Calculated properties

Compound & Symmetry & System & Method & Remark & Result \\
\hline
reaction AlH3(N(CH3)3)* → AlH3* + N(CH3)3* on Al-terminated Al3Ta(110) precovered with 17.9 Ta per nm² & - & 1.4 nm² of surface per periodic cell & rev-vdW-DF2 & further bonds break past the saddle & Al-N distance in the transition state (breaking bond) 3.04 Å; magnitude of the transition state's imaginary frequency (rigid slab) 56 cm-1; net Bader charge on the adsorbate in the transition state -0.77 e; zero-point correction to the forward barrier -0.10 eV \\
the gas-phase addition Mo((CH3)3CN)2(N(CH3)2)2 + SiH4 → Mo((CH3)3CNH)((CH3)3CN)(N(CH3)2)2(SiH3) & - & - & r2SCAN-D4//ωB97X-D3(BJ) & not checked against measurements & reaction enthalpy at 298 K 33.4 kJ/mol \\
rutile (TiO$_{2}$) & - & Co substitutional on Ti, charge 0, spin 1/2, about C1 symmetry, nucleus: O with 2 Ti at 1.87 to 2.07 Å and 1 Co at 1.89 Å, 1.89 Å from the atom with the most spin & r2SCAN on HSE06 geometries & a lower, rearranged state exists & quadrupole coupling eQVzz/h of ¹⁷O -5.29 MHz; net spin on the atom (in its Voronoi cell) 0.011 electrons \\
perovskite CaTiO3 with 1 Sc for Ti and 1 interstitial H in 8 formula units & - & lowest arrangement found, stress-free, space group P1, pseudocubic axes a ≤ b ≤ c & PBEsol on r2SCAN+rVV10 geometries & not checked against measurements & mean Born effective charge of Ca along a 2.40 e; mean Born effective charge of Ca along b 2.43 e; mean Born effective charge of Ca along c 2.48 e; mean Born effective charge of Ti along a 6.59 e; mean Born effective charge of Ti along b 6.20 e; mean Born effective charge of Ti along c 6.19 e \\
Al$_{2}$O$_{3}$-covered, cation-terminated In$_{0.5}$Ga$_{0.5}$As(001) & - & O atom (bonded to 1 Al at 1.80 Å, 1 Ga at 2.00 Å and 1 In at 2.14 Å; 5.0 Å from the defect's centre; 0.1 Å into the amorphous Al2O3 from the interface) at an O vacancy (charge 0; at the interface) in a stack & r2SCAN ΔSCF on HSE06 geometries & atoms' shifts narrowly missed their lab check; one small model of the interface; the alloy is an ordered stand-in; includes a wider rearrangement of the stack; its carriers may lie in a trap of the stack's own; atoms move off their sites & core-level O 1s binding-energy shift (relative to the same atom without the defect) 0.87 eV \\
HfZrO$_{4}$ & Pc & W-Ga pair (W$_\text{Hf}$–Ga$_\text{Hf}$), polar orthorhombic phase, Hf and Zr in alternate (001) planes, charge -2, spin 3/2, about C1 symmetry, nucleus: O with 1 Zr at 2.11 Å, 1 Hf at 2.12 Å and 1 W at 2.12 Å, 2.12 Å from the atom with the most spin & DD-PBE0 on HSE06 geometries & - & isotropic ¹⁷O hyperfine coupling a 1.20 MHz; axial ¹⁷O hyperfine coupling b (A∥ = a + 2b) 1.55 MHz; net spin on the atom (in its Voronoi cell) 0.092 electrons \\
β-ZrF4(-111) & - & reaction ZrI3* + F* + HI(g) → ZrI4* + HF(g) at a top Zr atom (originally bonded to 6 F), 1.80 nm² cell & HSE06-D3(BJ)//r2SCAN+rVV10 & not checked against measurements & reaction energy of the ligand's uptake 0.94 eV \\
α-cristobalite SiO$_{2}$(101) surface with 4.9 single silanol groups/nm² & - & reaction Mg-O-H* + GaMe3 → Mg-O-GaMe2* + CH4 (next cycle's ligand exchange; following O-H* + MgCp2 → O-Mg(C5H5)* + CpH and then O-Mg(C5H5)* + H2O → O-Mg(OH)* + CpH; the grafted Mg is bonded to two O and one OH of the surface), calculated in a cell of 1.63 square nanometers & r2SCAN+rVV10 & the starting surface has a lower form & highest occupied level of the slab (before the step, relative to vacuum) -7.20 eV; lowest unoccupied level of the slab (before the step, relative to vacuum) -1.58 eV; change in the cell's outward dipole (at the transition state, from the surface before the step) -0.06 e Å \\